Simulation summary

Task: estimate the r2SCAN result for Ti4CrFe3 in P4/mmm (remark: doubtful: it includes the strain energy of another functional's geometry).
Answer: formation energy -0.11 eV per atom

Q: What does MACE-MPA-0 (machine-learned potential) give for Ta2CN in P4/mmm?
A: The formation energy is -0.79 eV per atom.

Q: What does HSE06 give for Na2LiBi3ZrS8 in C2/m?
A: The formation energy is -0.96 eV per atom.

Q: What does PBEsol give for Mg2Cd2SeTe3 in Amm2?
A: The formation energy is -0.66 eV per atom.

Task: estimate the r2SCAN result for Y2Ag2HfZrS8 in C2/m.
Answer: formation energy -1.70 eV per atom

Q: What does HSE06 give for TaNiCo4 in F-43m (remark: doubtful: the run may have ended in a false, metastable or unconverged electronic or spin state)?
A: The formation energy is -0.03 eV per atom.

Q: What does r2SCAN give for LaBiTe in P4/nmm?
A: The formation energy is -1.43 eV per atom.

Q: What does rev-vdW-DF2 give for GaBiO in R-3m?
A: The formation energy is -0.84 eV per atom.

Task: estimate the PBEsol+D3 result for SrCa3O4 in Pm-3m.
Answer: formation energy -3.17 eV per atom

Task: estimate the MACE-MPA-0 (machine-learned potential) result for Mo3Ir4Co in Cmm2.
Answer: formation energy -0.09 eV per atom

Task: estimate the r2SCAN result for ZnHgAs2P2 in C2 (C2 ordering, 50% unlike pairs) (remark: doubtful: it includes the strain energy of another functional's geometry).
Answer: formation energy -0.04 eV per atom

Task: estimate the TM result for SnTaVS6 in P-31m (remark: not the ground state; doubtful: it includes the strain energy of another functional's geometry).
Answer: formation energy -0.77 eV per atom

Q: What does LDA give for YRhC in P4_2/mmc (remark: doubtful: it includes the strain energy of another functional's geometry)?
A: The formation energy is -0.43 eV per atom.

Q: What does r2SCAN give for IrHgS4 in P2/m?
A: The formation energy is -0.26 eV per atom.

Task: estimate the PET-MAD-S 1.6 (machine-learned potential) result for In2Ge in Fm-3m.
Answer: formation energy 0.13 eV per atom

Q: What does PBEsol give for MnCoGa in I4mm?
A: The formation energy is -0.12 eV per atom.

Task: estimate the r2SCAN result for BAl3SbAs3 in P3m1.
Answer: formation energy -0.15 eV per atom

Task: estimate the r2SCAN result for WNiAl in Cmmm.
Answer: formation energy -0.15 eV per atom

Q: What does HSE06 give for SrCu3 in R-3m?
A: The formation energy is -0.06 eV per atom.

Q: What does LDA give for PdSi2 in Fm-3m (remark: doubtful: it includes the strain energy of another functional's geometry)?
A: The formation energy is -0.28 eV per atom.

Task: estimate the LDA result for TiMoS2Te2 in P3m1 (remark: doubtful: it includes the strain energy of another functional's geometry).
Answer: formation energy -0.80 eV per atom

Q: What does RPA@PBEsol give for VFe3 in Pm-3m (remark: doubtful: it includes the strain energy of another functional's geometry)?
A: The formation energy is -0.01 eV per atom.

Q: What does vdW-DF2 give for HfSiC2 in P-4m2?
A: The formation energy is -0.12 eV per atom.

Q: What does optB88-vdW give for Zr4Se3S in C2 (remark: doubtful: it includes the strain energy of another functional's geometry)?
A: The formation energy is -1.49 eV per atom.